{"formula": "Hf₃O₈Sn", "sg": "Pm3̄m", "xc": "PBE", "electron effective mass m* [mₑ]": 0.29}
{"formula": "ordered W₀.₅Mo₀.₅Se₂", "sg": "P6̄m2", "case": "+1% biaxial strain parallel to (0001)", "xc": "LDA", "remark": "doubtful", "electron effective mass m* [mₑ]": 0.72}
{"formula": "HfO₆Sr₂Ti", "sg": "Amm2", "xc": "WC", "remark": "doubtful", "electron effective mass m* [mₑ]": 1.64}
{"formula": "CaIPZn", "sg": "R3m", "xc": "PBE", "electron effective mass m* [mₑ]": 0.50}